Ge4Se3S (P-1), In on Ge's site, an ordered alloy, on the 2i site with 1 S + 2 Se neighbours at a mean 2.53 Å
functional: DD-RSH-CAM
shortest In–S separation, defect charge +1: 2.57 Å
displacement of In from the lattice site in charge state +1: 0.14 Å
shortest In–S separation, defect charge 0: 2.65 Å
displacement of In from the lattice site in charge state 0: 0.21 Å
shortest In–S separation, defect charge -1: 2.77 Å
displacement of In from the lattice site in charge state -1: 0.34 Å